orthorhombic ordered Hf2In0.5Al0.5 [Cmmm, #65], with the lattice vectors of Hf4InSn | GAM | DOS within ~0.2 eV of EF: 0.573 states/eV per atom
orthorhombic ordered SrIn0.75Al0.25 [Pmm2, #25], +1.2% shear, axes [100] and [001] | r2SCAN | DOS within ~0.2 eV of EF: 0.525 states/eV per atom | total energy per atom referenced to zero strain: 0.175 meV/atom | shear stress τ: 0.151 GPa
trigonal BaSrZn2Sn2 [P-3m1, #164], under biaxial strain of -0.8% in the (0001) plane | rMS-RPBEl | DOS within ~0.2 eV of EF: 0.274 states/eV per atom
tetragonal VNbTiRu3 [P4mm, #99] | MN15-L | DOS within ~0.2 eV of EF: 0.821 states/eV per atom
tetragonal Hf2Ir2Co2GaAl [P-4m2, #115], -2.4% biaxial (001) strain at constant perpendicular cell length | PBEsol | DOS within ~0.2 eV of EF: 0.473 states/eV per atom | spin polarisation in the vicinity of the Fermi level: 13.93 % | maximum local spin moment: 0.775 μB | direction-averaged in-plane stress σip (positive for tension): -11.74 GPa
tetragonal NiAg8 [I4/mmm, #139], +2.25% shear, axes [001] and [100] | r2SCAN (remark: doubtful: the k-mesh, or the interpolation on it, may be too coarse) | DOS within ~0.2 eV of EF: 0.317 states/eV per atom
tetragonal Mo2Ni [I4/mcm, #140], under biaxial strain of -0.8% in the (001) plane | r2SCAN | DOS within ~0.2 eV of EF: 0.999 states/eV per atom | total energy per atom referenced to zero strain: 2.597 meV/atom | direction-averaged in-plane stress σip (positive for tension): -3.587 GPa
monoclinic Ir2Co2PdAl5 [C2/m, #12] | MS1 | DOS within ~0.2 eV of EF: 0.257 states/eV per atom | spin polarisation in the vicinity of the Fermi level: 35.04 % | maximum local spin moment: 1.156 μB
CrB-type VB [Cmcm, #63], -0.75% uniaxial strain parallel to [100] | SCAN+rVV10 | DOS within ~0.2 eV of EF: 0.283 states/eV per atom | average Fermi velocity: 4.224 10⁵ m/s | total energy per atom referenced to zero strain: 0.746 meV/atom | uniaxial normal stress (compression negative): -3.824 GPa
orthorhombic CuAu2Sb [Pmmm, #47] | HSE06 (remark: doubtful) | DOS within ~0.2 eV of EF: 0.298 states/eV per atom | average Fermi velocity: 12.12 10⁵ m/s
RhSi [C2/m] | PBEsol | DOS within ~0.2 eV of EF: 0.222 states/eV per atom | average Fermi velocity: 3.907 10⁵ m/s
tetragonal CaRuAs [P4/nmm, #129] | rVV10 | DOS within ~0.2 eV of EF: 0.793 states/eV per atom | G_VRH: 40.27 GPa | isotropic Young's modulus in the Voigt–Reuss–Hill (VRH) scheme: 101.2 GPa | elastic stiffness c11: 146.4 GPa | elastic stiffness c12: 50.00 GPa | elastic stiffness c13: 49.16 GPa
orthorhombic Nb3C [Cmcm, #63] | r2SCAN | DOS within ~0.2 eV of EF: 0.447 states/eV per atom
tetragonal UNiSb2 [P4/nmm, #129] | MS0 (remark: not the ground state) | DOS within ~0.2 eV of EF: 0.929 states/eV per atom | spin polarisation in the vicinity of the Fermi level: 51.07 % | maximum local spin moment: 1.968 μB
orthorhombic IrPtCu2Al2 [Fmm2, #42] | rSCAN | DOS within ~0.2 eV of EF: 0.470 states/eV per atom
Sc4RhCo3 [P4/mmm] | HSE06 | DOS within ~0.2 eV of EF: 0.164 states/eV per atom
tetragonal Zr2HgAl [P4/mmm, #123] | LDA | DOS within ~0.2 eV of EF: 0.688 states/eV per atom | average Fermi velocity: 4.106 10⁵ m/s | G_VRH: 57.22 GPa | isotropic Young's modulus in the Voigt–Reuss–Hill (VRH) scheme: 149.5 GPa | elastic stiffness c11: 168.1 GPa | elastic stiffness c12: 105.3 GPa
orthorhombic Pd2ZrPb3 [Fmm2, #42] | PBEsol | DOS within ~0.2 eV of EF: 0.597 states/eV per atom | G_VRH: 22.28 GPa | isotropic Young's modulus in the Voigt–Reuss–Hill (VRH) scheme: 61.91 GPa | Hill-averaged Poisson ratio: 0.390 | aggregate compressional wave velocity VP: 3.233 km/s | shear sound speed (polycrystalline): 1.375 km/s
tetragonal Zr5NiZn4 [P4/mmm, #123], under biaxial strain of -0.8% in the (001) plane | r2SCAN (remark: doubtful: the average over energy may be far from the value at the Fermi level itself, and can even change the other way) | DOS within ~0.2 eV of EF: 0.726 states/eV per atom
LaYFe2CGe2 [Cm], +1% uniaxial strain along [100] | r2SCAN | DOS within ~0.2 eV of EF: 0.506 states/eV per atom | total energy per atom referenced to zero strain: 1.078 meV/atom | uniaxial normal stress (compression negative): 2.094 GPa
hexagonal UNiGa [P-62m, #189] | GAM | DOS within ~0.2 eV of EF: 1.980 states/eV per atom | spin polarisation in the vicinity of the Fermi level: 70.27 % | maximum local spin moment: 2.432 μB
cubic Sr6In2O [Fm-3m, #225], [111] axis strained by +1%, remaining dimensions unchanged | r2SCAN | DOS within ~0.2 eV of EF: 1.124 states/eV per atom | total energy per atom referenced to zero strain: 0.605 meV/atom | uniaxial normal stress (compression negative): 0.580 GPa
rhombohedral Co2NiPt2 [R3m, #160], with the lattice vectors of Co2NiAl2 | HSE06 | DOS within ~0.2 eV of EF: 0.451 states/eV per atom | spin polarisation in the vicinity of the Fermi level: -49.83 % | maximum local spin moment: 2.294 μB
tetragonal Nb5V2 [I4/mmm, #139], under biaxial strain of -2.4% in the (001) plane | r2SCAN (remark: doubtful: the average over energy may be far from the value at the Fermi level itself, and can even change the other way) | DOS within ~0.2 eV of EF: 1.426 states/eV per atom
hexagonal NbS [P-6m2, #187], under biaxial strain of -1% in the (10-10) plane | PBEsol | DOS within ~0.2 eV of EF: 0.580 states/eV per atom | average Fermi velocity: 5.928 10⁵ m/s | total energy per atom referenced to zero strain: 3.797 meV/atom | direction-averaged in-plane stress σip (positive for tension): -3.929 GPa
tetragonal NiZrGeAs [P4/nmm, #129], at 4 gigapascals | TASK (remark: doubtful: the run may have ended in a false, metastable or unconverged electronic or spin state) | DOS within ~0.2 eV of EF: 0.599 states/eV per atom | spin polarisation in the vicinity of the Fermi level: -43.35 % | maximum local spin moment: 0.228 μB
monoclinic Fe3Ni7 [C2/m, #12] | PBEsol (remark: doubtful: the average over energy may be far from the value at the Fermi level itself, and can even change the other way) | DOS within ~0.2 eV of EF: 0.846 states/eV per atom
rhombohedral TiNb2Ru4Al [R-3m, #166] | r²SCAN+D3(BJ)-ATM | DOS within ~0.2 eV of EF: 0.341 states/eV per atom
hexagonal InAs [P63/mmc, #194] | PBEsol | DOS within ~0.2 eV of EF: 0.392 states/eV per atom | average Fermi velocity: 7.967 10⁵ m/s
Sc3CuPd [P2/m] | optB88-vdW | DOS within ~0.2 eV of EF: 1.064 states/eV per atom
hexagonal WTiS2Se2 [P-6m2, #187], under biaxial strain of +2.4% in the (0001) plane | rev-vdW-DF2 (remark: doubtful: the average over energy may be far from the value at the Fermi level itself, and can even change the other way) | DOS within ~0.2 eV of EF: 0.535 states/eV per atom
orthorhombic Mn2Fe3Sn3 [Pmmm, #47], with the lattice vectors of Mn2Fe3Ga3 | r2SCAN | DOS within ~0.2 eV of EF: 0.532 states/eV per atom | spin polarisation in the vicinity of the Fermi level: -12.79 % | maximum local spin moment: 2.992 μB